DFT results

Si on W's site beside a vacancy of Se in free-standing monolayer 2H-WSe2 by rev-vdW-DF2 (remark: such values missed their lab check) => (0/+1) level relative to the valence band maximum 0.00 eV, (0/+1) level's depth below the conduction band minimum 1.60 eV, vacuum-referenced (+1/0) charge transition level -5.31 eV, (-1/0) level relative to the valence band maximum 1.00 eV, (-1/0) level's depth below the conduction band minimum 0.60 eV, vacuum-referenced (0/-1) charge transition level -4.31 eV